With rev-vdW-DF2, we obtain for Mg5Pd4Sn (P4/mmm) an average DOS within approximately ±0.4 eV of the Fermi level of 0.308 states/eV per atom.
Calculations on neutral Ga on the Ca site (Ga_Ca) (14-fold site) in Ca5MgGa2 (Fmmm) (32 atoms per supercell) with DFT-PBEsol yield an average DOS within approximately ±0.4 eV of the Fermi level of 0.821 states/eV per atom.
With rev-vdW-DF2, we obtain for a substitutional W atom (W_Ti) (11-fold site) in ω-titanium (1 of 48 replaced) an average DOS within approximately ±0.4 eV of the Fermi level of 1.249 states/eV per atom.
Calculations on a substitutional Mo impurity at the Ta site (Mo_Ta) in TaCuGa2 (P4/mmm) (1 of 8 replaced) with DFT-r2SCAN yield an average DOS within approximately ±0.4 eV of the Fermi level of 0.253 states/eV per atom.
Calculations on neutral Sc on the Au site (Sc_Au) in ScPdAuAg (I-4m2) (32 atoms per supercell) with r2SCAN+SOC yield an average DOS within approximately ±0.4 eV of the Fermi level of 0.438 states/eV per atom.
With DFT-PBEsol, we obtain for a neutral vacant Ta site (Vac_Ta) (17-fold site) in Ta5Si3N (P6_3/mcm) (36 atoms per supercell) an average DOS within approximately ±0.4 eV of the Fermi level of 0.415 states/eV per atom.
Calculations on BaO2F (R3m) with DFT-HSE06 (remark: doubtful: the cells may be in different spin or electronic states, so their differences needn't come from the stated change) yield an average DOS within approximately ±0.4 eV of the Fermi level of 0.716 states/eV per atom.
With HSE12s, we obtain for a neutral vacant O site (Vac_O) (next to 2 Al) in Ca2AlO4 (I4/mmm) (35 atoms per supercell) an average DOS within approximately ±0.4 eV of the Fermi level of 0.443 states/eV per atom.
With DFT-HSE06, we obtain for Nb12Pd3In (Pmmm) an average DOS within approximately ±0.4 eV of the Fermi level of 0.842 states/eV per atom.
Calculations on V6IrAl (Pm-3) with rev-vdW-DF2 yield an average DOS within approximately ±0.4 eV of the Fermi level of 0.975 states/eV per atom.
With DFT-HSE06, we obtain for a substitutional Rh impurity at the Ir site (Rh_Ir) in Y4IrIn (F-43m) (1 of 4 replaced) an average DOS within approximately ±0.4 eV of the Fermi level of 0.614 states/eV per atom.
With DFT-PBEsol, we obtain for a neutral vacant Pd site (Vac_Pd) (next to 12 Pd) in CaPd7 (Fm-3m) (32 atoms per supercell) an average DOS within approximately ±0.4 eV of the Fermi level of 1.131 states/eV per atom.